Computed values

[DD-PBE0 on HSE06 geometries] monoclinic HfO2, substitutional Nb impurity at the Hf site neighboring an interstitial H atom, charge -1, spin 1/2, about C1 symmetry, nucleus: O with 3 Hf at 2.14 to 2.19 Å, 1 Nb at 2.25 Å and 1 H at 2.26 Å, 2.25 Å from the atom with the most spin: ¹⁷O A_iso = 2.36 MHz, A_dip(¹⁷O) (A∥ = A_iso + 2A_dip) = -2.15 MHz, ¹⁷O CQ = 0.90 MHz, spin-up minus spin-down electron count in the atom's Voronoi cell = 0.016 electrons
[HSE06-D3(BJ)//r²SCAN+rVV10 with a ωB97M-V cluster correction] α-cristobalite SiO2(101) with 4.9 single silanols per nm², reaction O-H* + SiHMe(OEt)2 → O-SiHMe(OEt)* + EtOH (first ligand exchange), 1.63 nm² cell (remark: r2SCAN+rVV10 missed its lab check on barriers): Ea (from the adsorbed state) = 1.25 eV, energy of the transition state with respect to the infinitely separated reactants = 0.16 eV, ΔE‡_rev (adsorbed products → TS) = 1.28 eV, effective activation barrier E_eff (maximum height of any state above any preceding state, desorption included) = 1.25 eV